Crystal & Space group & Case & Theory & Cubic anharmonic force as a percentage of the harmonic force at classical thermal displacements & Γ_4ph as a percentage of Γ_total for heat-carrying phonons & Coherence contribution to lattice thermal conductivity in percent \\
\hline
Ag2GeTeO6 & P-31c & at 300 K & r2SCAN meta-GGA & 14 & 10 & 15 \\